(001)Si/SiO<sub>2</sub> structure (model no. 2), Si atom (bonded to 3 Si at 2.28 to 2.35 Å; 0.0 Å from the defect's centre; 1.2 Å into the Si from the interface) at a Si dangling bond (backed by three Si, a centre of the Pb family) (charge -1; 1.2 Å into the Si from the interface) in a stack by HSE06 ΔSCF (remark: atoms' shifts narrowly missed their lab check; one small model of the interface; the frozen core made Si's shifts 12% too large in test molecules) → ΔE<sub>B</sub>(Si 2p) referenced to the mean E<sub>B</sub> inside the Si without the defect -1.53 eV
SiO<sub>2</sub>/4H-SiC(11-20) interface, Si atom (bonded to 3 O at 1.58 to 1.76 Å and 1 C at 1.85 Å; 3.3 Å from the defect's centre; 0.8 Å into the amorphous SiO2 from the interface) at interstitial C (charge +2; 0.7 Å into the amorphous SiO2 from the interface) in a stack by r2SCAN ΔSCF on HSE06 geometries (remark: atoms' shifts narrowly missed their lab check; one small model of the interface; atoms move off their sites; the frozen core made Si's shifts 12% too large in test molecules) → Si 2p BE shift vs. the same atom without the defect 1.83 eV
Si, Zn<sub>Si</sub>–Se<sub>Si</sub> center, charge 0, atom: Si with 3 Si at 2.35 to 2.36 Å and 1 Se at 2.45 Å, 2.4 Å from the defect by r2SCAN ΔSCF (remark: such values missed their lab check; one k-point can split like atoms by about 0.3 eV; the frozen core may make Si's shifts 10 to 20% too large) → ΔE<sub>B</sub>(Si 2p) relative to the perfect crystal 0.86 eV, initial-state component of the silicon 2p XPS chemical shift, referenced to the defect-free host 0.93 eV, screening contribution to the Si 2p binding-energy shift with respect to the pristine crystal -0.07 eV